First-principles data

triclinic C₁₀H₂₆IKN₂O₆ (space group P1̄) was studied in r2SCAN+rVV10, where its mean Bader basin volume (K) equals 20.2 Å³, its mean Bader basin volume (C) equals 8.0 Å³, its mean Bader basin volume (O) equals 18.2 Å³, its mean Bader basin volume (N) equals 7.3 Å³, its mean Bader basin volume (H) equals 5.3 Å³ and its mean Bader basin volume (I) equals 51.8 Å³.

Within r2SCAN+U+rVV10, monoclinic Cl₅FeW (space group C2/c) is found to have a mean Bader basin volume (Fe) of 10.9 Å³, a mean Bader basin volume (W) of 14.6 Å³ and a mean Bader basin volume (Cl) of 27.4 Å³.

Within r²SCAN, rhombohedral CuRh₃Y₂ (space group R3̄m) is found to have a mean Bader basin volume (Y) of 14.7 Å³, a mean Bader basin volume (Rh) of 20.0 Å³ and a mean Bader basin volume (Cu) of 13.9 Å³.

Within r²SCAN, TaRuRhIr (space group Pmmm) is found to have a mean Bader basin volume (Ta) of 11.8 Å³, a mean Bader basin volume (Ru) of 14.6 Å³, a mean Bader basin volume (Rh) of 14.8 Å³ and a mean Bader basin volume (Ir) of 17.1 Å³.